DFT results

| formula | symmetry | case | functional | result |
|---|---|---|---|---|
| MgIn8 | I4/mmm | (001) surface, 4.9 Å film | HSE06 | surface energy γ 0.5 J/m2 |
| monoclinic YScMn2CSi2(010) surface | Cm | 9.2 Å film | r2SCAN | magnetization M 0.7 μB/atom |